| crystal | symmetry | method | formation energy [eV/atom] |
|---|---|---|---|
| half-Heusler hafnium nickel tin | F-43m, no. 216 | PET-OMATPES (a learned potential that was trained on r2SCAN), at its own relaxed structure and not DFT's | -0.68 |
| shandite Sn2Co3S2 | - | r2SCAN+rVV10 | -0.33 |